Task: estimate the r2SCAN molecular dynamics result for a recoiling In atom in InGaAs2 (CuAu-ordered zinc blende structure, bonded to 4 As, 144-atom cell at 0 K, kicked along [0.59 -0.24 1], 47° from pointing at a bonded neighbour, on a line that passes 1.1 Å from the As atom 4.7 Å ahead, one trajectory after a recoil of 13.1 eV).
Answer: number of vacant As sites left 0.00, number of vacant Ga sites left 0.00, number of vacant In sites left 1, number of atoms left out of place (interstitial, shifted or on another element's site) 2, number of atoms that took a like atom's site 0.00 and final distance of the struck atom from its site 4.1 Å